Si₀.₅Ge₀.₅(100) passivated with OH on the Si end and H on the Ge end of every dimer, switching sides from one dimer to the next in the row, F atom (bonded to Ge of the surface; accepting an H bond from O) of reacted XeF2 (split into Xe (with no bond to the surface), F (on Ge) and F (on Si)), coverage 0.82 × 10¹⁴ cm⁻² | r²SCAN+rVV10 (remark: one random arrangement of the alloy; other products may be lower) | bond length F-Ge (to the surface): 1.80 Å | hydrogen-bond length from H to its acceptor (accepted from O): 1.91 Å | height above the adsorbate-free surface's top heavy atom: -1.1 Å
diamond-cubic germanium, substitutional carbon adjacent to interstitial fluorine, defect charge +1, Cs point symmetry, lattice constants taken from experiment | RPBE | bond length F-Ge (the shortest at the defect, 64-site cell, one k-point): 1.906 Å | mean distance from C to 2 Ge neighbours (for the defect's C, 64-site cell, one k-point): 2.054 Å